Calculations on the aqueous cleavage of the Hf-O bond of Hf(OH)3-OTi(OH)3 (a cluster model of doped or mixed HfO2) by HF with H3O⁺ (3 further explicit waters, etchant at 1 mol/L, its parts already together, a path on which the metal first binds the new group) with r2SCAN-D4/SMD//B3LYP-D4 (remark: this method missed its lab check; includes the metal's uptake of water; the metal may hold too few waters; forms with a further bridge, which can be much lower, were left out) yield a G(product complex) − G(separated reactants) at 25 °C of -102.1 kJ mol⁻¹.
Calculations on the splitting of the silicon model compound Si(OH)3-SiH2F at the Si-Si bond by the OH⁻ anion in water (associative attack at 1 molar etchant, with 3 more water molecules included explicitly) with r2SCAN-D4/SMD//B3LYP-D4 (remark: this method missed its lab check) yield a G(product complex) − G(separated reactants) at 25 °C of -132.6 kJ mol⁻¹.
With PBE0-D3(BJ)/SMD//B3LYP-D4, we obtain for aqueous In-As scission with HBr as the etching species (In(OH)2(H2O)-AsH2 cluster for InAs) (3 additional explicit water molecules, 1 M preassociated etchant, incoming ligand binds to the metal first) (remark: this method missed its lab check; includes the metal's uptake of water; the metal may hold too few waters) a G(product complex) − G(separated reactants) at 25 °C of -6.5 kJ mol⁻¹.
Calculations on the aqueous cleavage of the Si-B bond of Si(OH)3-BH3⁻ (a cluster model of boron-doped silicon) by F⁻ (3 extra explicit H2O, [etchant] = 1 M, dissociative mechanism) with ωB97M-V/SMD//B3LYP-D4 (remark: this method missed its lab check; continuum solvation is poor at so high a charge) yield a G(product complex) − G(separated reactants) at 25 °C of -69.7 kJ mol⁻¹.
With ωB97M-V/C-PCM//B3LYP-D4, we obtain for Ta–O bond cleavage in TaO(OH)2-OTaO(OH)2 (a cluster model of Ta2O5) by F⁻ in aqueous solution (4 extra explicit H2O, [etchant] = 1 M, incoming ligand coordinates to the metal first) (remark: this method missed its lab check; includes the metal's uptake of water; the metal may hold too few waters; forms with a further bridge, which can be much lower, were left out) a G(product complex) − G(separated reactants) at 25 °C of -167.2 kJ mol⁻¹.
Calculations on the aqueous cleavage of the Si-O bond of Si(CH3)2-O in the ring Si(CH3)2O(SiH2O) (a cluster model of a low-k organosilicate) by water (helped by H3PO4) (associative attack at 1 molar etchant, with 3 more water molecules included explicitly) with PBE0-D3(BJ)/SMD//B3LYP-D4 (remark: this method missed its lab check; a structure keeps a stray imaginary mode) yield a G(product complex) − G(separated reactants) at 25 °C of -81.6 kJ mol⁻¹.
Calculations on H2PO4⁻ attack on a Si(CH3)2(NH2)-NHSiH3 cluster representing SiCN with Si–N bond rupture in aqueous medium (associative attack at 1 molar etchant, with 3 more water molecules included explicitly) with PBE0-D3(BJ)/SMD//B3LYP-D4 (remark: this method missed its lab check) yield a G(product complex) − G(separated reactants) at 25 °C of -20.9 kJ mol⁻¹.
Calculations on the Nb-N bond-breaking reaction in wet etching of an oxidized niobium nitride surface (modeled as the cluster NbO(OH)2-NHNbO(OH)2) by aqueous H3PO4 (3 extra explicit H2O, [etchant] = 1 M, incoming ligand coordinates to the metal first) with ωB97M-V/C-PCM//B3LYP-D4 (remark: this method missed its lab check; includes the metal's uptake of water; the metal may hold too few waters; forms with a further bridge, which can be much lower, were left out) yield a G(product complex) − G(separated reactants) at 25 °C of -175.0 kJ mol⁻¹.